DFT results

Calculations on Y2ZrO5 (C2/c) with GGA-PBE yield a lowest optical-branch frequency at the BZ center (negative for an imaginary mode) of 94.10 cm-1.

With MACE-MPA-0 (machine-learned potential), we obtain for L12 NbRu3 a lowest optical-branch frequency at the BZ center (negative for an imaginary mode) of 65.49 cm-1.

Calculations on Mo2S3Se (P3m1) (+3% uniaxial strain along [1-100], other dimensions held) with PBE+D3(BJ) yield a lowest optical-branch frequency at the BZ center (negative for an imaginary mode) of 30.88 cm-1.

Calculations on ScAlO3 (scandium aluminate) (R3c) (+3% biaxial strain in the (0001) plane) with GGA-PBEsol yield a lowest optical-branch frequency at the BZ center (negative for an imaginary mode) of 222.8 cm-1, an average high-frequency dielectric constant of 4.338, a n∞ (orientational average) of 2.083 and a signed birefringence (nε − nω) of -0.086.

Calculations on Sr2ScTaO6 (C2/c) (+1.5% biaxial strain in the (001) plane) with GGA-PBEsol yield a lowest optical-branch frequency at the BZ center (negative for an imaginary mode) of -51.74 cm-1.

With PET-OMat-S (machine-learned potential), we obtain for FePb2TaO6 (C2/m) a lowest optical-branch frequency at the BZ center (negative for an imaginary mode) of -33.95 cm-1.

Calculations on 1T-hafnium diselenide (+0.75% biaxial strain in the (0001) plane) with PBE+D3(BJ) yield a lowest optical-branch frequency at the BZ center (negative for an imaginary mode) of 100.2 cm-1.

With SevenNet-l3i5 (machine-learned potential), we obtain for PbSrSn2O6 (P-6m2) a lowest optical-branch frequency at the BZ center (negative for an imaginary mode) of -176.6 cm-1.